Simulation summary

| formula | symmetry | case | method | theoretical band gap [eV] |
|---|---|---|---|---|
| Ti6Bi2N | P-3m1 | (0001) surface, 19.2 Å film | HSE | 0.00 |